Simulation summary

bare Rh(111) surface, surface Rh atom (bonded to 9 Rh, and to In of the adsorbate; level with the adsorbate-free surface's top heavy atom; one of 3 alike) beside the adsorbed product of the step InMe3 → InMe2* + Me*, surface coverage 1.01 nm⁻²
functional: RPBE ΔSCF on r2SCAN+rVV10 geometries
remark: its lab check passed, but had no case like this; the product may have lower forms
Rh 3d5/2 BE (vs. E_F, one-point calibration to experiment): 306.79 eV
E_B(Rh 3d5/2) − E_B(substrate Rh 3d5/2): -0.43 eV